Computed values

When DyNaNiO6W (space group No. 4) is calculated with r²SCAN+U, the average frequency weighted by the Na partial VDOS is 195 cm-1, the average frequency weighted by the Dy partial VDOS is 137 cm-1, the average frequency weighted by the Ni partial VDOS is 221 cm-1, the average frequency weighted by the W partial VDOS is 200 cm-1 and the average frequency weighted by the O partial VDOS is 452 cm-1.
We ran r²SCAN+U on CaMoF5 (space group C2/c) and found that its average frequency weighted by the Ca partial VDOS is 226 cm-1, its average frequency weighted by the Mo partial VDOS is 237 cm-1 and its average frequency weighted by the F partial VDOS is 273 cm-1.
We ran r²SCAN on PtSiTi (space group No. 62) and found that its centroid of the phonon DOS is 232 cm-1, its Debye temperature from the mean lattice vibrational frequency is 445 K, its largest gap in the vibrational density of states (VDOS) is 68 cm-1, its zero-point vibrational energy (ZPVE) is 43.1 meV atom⁻¹ and its constant-volume specific heat capacity at 298 K is 0.245 J/g·K.
When O2SnV (space group No. 12) is calculated with r²SCAN+U, the average frequency weighted by the Sn partial VDOS is 106 cm-1, the average frequency weighted by the V partial VDOS is 272 cm-1 and the average frequency weighted by the O partial VDOS is 401 cm-1.
We ran r²SCAN on CaO6RuZr (space group No. 163) and found that its centroid of the phonon DOS is 338 cm-1, its Debye temperature from the mean lattice vibrational frequency is 649 K, its largest gap in the vibrational density of states (VDOS) is 13 cm-1, its zero-point vibrational energy (ZPVE) is 62.9 meV atom⁻¹ and its constant-volume specific heat capacity at 298 K is 0.534 J/g·K.
When MgP2Zn2 (space group No. 164) is calculated with r²SCAN, the average frequency weighted by the Mg partial VDOS is 172 cm-1, the average frequency weighted by the Zn partial VDOS is 137 cm-1 and the average frequency weighted by the P partial VDOS is 260 cm-1.
We ran r²SCAN on α-LiAlH4 (space group P21/c) and found that its average frequency weighted by the Li partial VDOS is 284 cm-1, its average frequency weighted by the Al partial VDOS is 243 cm-1 and its average frequency weighted by the H partial VDOS is 1031 cm-1.
We ran r²SCAN on Cs2LiO4V (space group No. 36) and found that its average frequency weighted by the Cs partial VDOS is 65 cm-1, its average frequency weighted by the Li partial VDOS is 419 cm-1, its average frequency weighted by the V partial VDOS is 417 cm-1 and its average frequency weighted by the O partial VDOS is 393 cm-1.
When AlNi2SbZr2 (space group No. 122) is calculated with r²SCAN, the average frequency weighted by the Zr partial VDOS is 178 cm-1, the average frequency weighted by the Ni partial VDOS is 200 cm-1, the average frequency weighted by the Al partial VDOS is 283 cm-1 and the average frequency weighted by the Sb partial VDOS is 152 cm-1.
When monoclinic OTi is calculated with r²SCAN+U, the average frequency weighted by the Ti partial VDOS is 265 cm-1 and the average frequency weighted by the O partial VDOS is 433 cm-1.
We ran r²SCAN+rVV10 on Cl14FeZr6 (space group No. 64) and found that its average frequency weighted by the Fe partial VDOS is 327 cm-1, its average frequency weighted by the Zr partial VDOS is 185 cm-1 and its average frequency weighted by the Cl partial VDOS is 182 cm-1.
We ran r²SCAN on CoLaN3 (space group No. 2) and found that its average frequency weighted by the La partial VDOS is 114 cm-1, its average frequency weighted by the Co partial VDOS is 256 cm-1 and its average frequency weighted by the N partial VDOS is 550 cm-1.